Computed values

Ga8TaTe7 (C2/m, #12), near configuration by rVV10 → density of states within about 0.4 eV of the Fermi level 0.301 states/eV per atom, interaction energy of the pair (negative for attraction) -3.082 eV
La6GeAs3S2 (P-1, #2), P_As (site 2 of 2), 1/9 substitution by DFT-PBEsol → density of states within about 0.4 eV of the Fermi level 0.318 states/eV per atom
CaCo2SiP (I4mm, #107), Rh_Co, 1/10 substitution by DFT (LDA) → density of states within about 0.4 eV of the Fermi level 0.628 states/eV per atom
HfNi4Al3 (R-3m, #166) by r2SCAN+rVV10+SOC → density of states within about 0.4 eV of the Fermi level 0.492 states/eV per atom
SrAu2Ge2 (Cmme, #67), Al_Ge (4-fold site), 1/12 substitution by DFT-PBEsol → density of states within about 0.4 eV of the Fermi level 0.392 states/eV per atom
Y6CuBi2 (P31m, #157), Cu_Y^0 (14-fold site), 27-atom simulation cell by DFT-HSE06 → density of states within about 0.4 eV of the Fermi level 0.602 states/eV per atom, spin polarisation near the Fermi level -1.98 %, net spin moment of the cell 13.41 μB, largest spin moment on one atom 0.527 μB
Ag2Cu (P-3m1), Cd substituting for Ag (site 1 of 3), 1 in 24 by DFT-PBEsol → density of states within about 0.4 eV of the Fermi level 0.276 states/eV per atom
U4Ir4TlIn (P4/m) by HISS → density of states within about 0.4 eV of the Fermi level 0.503 states/eV per atom, spin polarisation near the Fermi level 13.49 %, largest spin moment on one atom 1.929 μB
ScCo4Al3 (P4/mmm, #123) by DFT-HSE06 → density of states within about 0.4 eV of the Fermi level 0.235 states/eV per atom
La2Ni4AuSb3 (P-4m2, #115), Cd_Au, 1/4 substitution by SOGGA → density of states within about 0.4 eV of the Fermi level 0.574 states/eV per atom
HfPd3Ga2 (P-3m1) by TM → density of states within about 0.4 eV of the Fermi level 0.458 states/eV per atom
La2Pt2In (P4/mbm), Ga substituting for In, 1 in 6 by DFT-r2SCAN → density of states within about 0.4 eV of the Fermi level 0.601 states/eV per atom
Ag6ZnGa5 (C2/m, #12), v_Ga^0 (next to 6 Ag, 5 Ga and 1 Zn), 36-atom simulation cell by DFT-r2SCAN → density of states within about 0.4 eV of the Fermi level 0.307 states/eV per atom
In3SbSe2 (I4/mmm, #139), In_Se^0, 30-atom simulation cell by DFT-r2SCAN → density of states within about 0.4 eV of the Fermi level 0.270 states/eV per atom
Ni5AuSn2 (Ama2), neutral Sn-on-Au antisite, 48-atom cell by DFT-HSE06 → density of states within about 0.4 eV of the Fermi level 0.395 states/eV per atom
HfTi4C2N3 (R3m, #160), Nb_Ti (site 3 of 4), 1/16 substitution by DFT-r2SCAN → density of states within about 0.4 eV of the Fermi level 0.338 states/eV per atom
Ta3ZnC2 (P63/mmc, #194), N_C, 1/16 substitution by DFT (LDA) → density of states within about 0.4 eV of the Fermi level 0.421 states/eV per atom
NiSi2 (I4/mmm, #139), (001) biaxial strain, ε∥ = -0.75% by DFT-r2SCAN → density of states within about 0.4 eV of the Fermi level 0.269 states/eV per atom
Mg2RhIn3 (Pmma), neutral Mg interstitial, 24-atom cell by WC → density of states within about 0.4 eV of the Fermi level 0.300 states/eV per atom
Hf4CuGa (P4/mcc, #124), v_Cu^0, 24-atom simulation cell by DFT-HSE06 → density of states within about 0.4 eV of the Fermi level 0.783 states/eV per atom
Zr2S3 (P-31c), neutral Xe interstitial, 40-atom cell by DFT-HSE06 → density of states within about 0.4 eV of the Fermi level 0.362 states/eV per atom
MAX-phase Mo2GaC, Au_Mo, 1/16 substitution by DFT-HSE06 → density of states within about 0.4 eV of the Fermi level 0.390 states/eV per atom
WSnS2Se2, Te substituting for Se (2-fold site) in a sheet, 25% Te by r2SCAN+SOC → density of states within about 0.4 eV of the Fermi level 0.380 states/eV per atom
AgAu3Sn (C2/c, #15), Au_Sn^0, 30-atom simulation cell by DFT (LDA) → density of states within about 0.4 eV of the Fermi level 0.295 states/eV per atom
D019 WIr3 (P63/mmc, #194), Fe_Ir, 1/18 substitution by DFT-PBEsol → density of states within about 0.4 eV of the Fermi level 0.563 states/eV per atom, spin polarisation near the Fermi level 0.71 %, net spin moment of the cell 0.119 μB, largest spin moment on one atom 0.160 μB
ordered Si0.5Ge0.125Sn0.375 (Pmm2, #25) by DFT (LDA) → density of states within about 0.4 eV of the Fermi level 0.093 states/eV per atom
La3Cu4Al4 (I-42m), Ni substituting for Cu, 1 in 12 by DFT-PBEsol → density of states within about 0.4 eV of the Fermi level 0.623 states/eV per atom
BaMg4Ge3 (P4/mmm, #123) by DFT-r2SCAN → density of states within about 0.4 eV of the Fermi level 0.134 states/eV per atom
VMnAl2 (P4/mmm, #123) by OFR2 → density of states within about 0.4 eV of the Fermi level 0.661 states/eV per atom, spin polarisation near the Fermi level -3.01 %, largest spin moment on one atom 2.517 μB
Pd4Ga3Ge (R3) by DFT-r2SCAN → density of states within about 0.4 eV of the Fermi level 0.226 states/eV per atom
CaMg3Zn8 (Cm), Cd substituting for Mg (next to 3 Ca, 1 Mg and 12 Zn), 1 in 9 by OFR2 → density of states within about 0.4 eV of the Fermi level 0.303 states/eV per atom
MgScGa (Pnma) by DFT-PBEsol → density of states within about 0.4 eV of the Fermi level 0.588 states/eV per atom